Computed values

r2SCAN+SOC run on orthorhombic Ni-Al compound NiAl (Pmmn, orthorhombic) finished: D(E) averaged from about 0.2 eV below to about 0.2 eV above EF = 0.470 states/eV per atom, Fermi velocity averaged over the Fermi surface = 5.228 10⁵ m/s
DFT (r2SCAN) run on tetragonal ordered Ti0.25Zr0.75O2 (I-42m, tetragonal) finished: calculated minimum direct energy gap = 3.992 eV